## LiBaAlF6 (P21/c), hole transport
HSE06 + SOC results
remark: The holes are so heavy that they may hop rather than move in bands, which the calculation assumes
highest power factor normalised by the relaxation time at room temperature: 3.4 ×10¹⁰ W/(m K² s)
highest power factor normalised by the relaxation time at 600 K: 3.7 ×10¹⁰ W/(m K² s)
highest power factor normalised by the relaxation time at 900 K: 3.8 ×10¹⁰ W/(m K² s)

## Ba2InGaO5 (Imma), hole transport
HSE06 + SOC results
S at carrier concentration 1e+18 cm⁻³ and T = 600 K: 586 μV K⁻¹
S at carrier concentration 1e+19 cm⁻³ and T = 600 K: 388 μV K⁻¹
S at carrier concentration 1e+20 cm⁻³ and T = 600 K: 191 μV K⁻¹
S at carrier concentration 1e+21 cm⁻³ and T = 600 K: 32 μV K⁻¹

## Ca4SbPO (I4mm), holes
r²SCAN + SOC results
highest power factor normalised by the relaxation time at room temperature with a Seebeck coefficient of magnitude no less than 100 microvolts per K: 4.8 ×10¹⁰ W/(m K² s)
highest power factor normalised by the relaxation time at 600 K with a Seebeck coefficient of magnitude no less than 100 microvolts per K: 19 ×10¹⁰ W/(m K² s)

## InSi23 (Pm-3n)
r2SCAN results
first moment of the normalized indium partial phonon density of states: 62 1/cm
first moment of the normalized silicon partial phonon density of states: 318 1/cm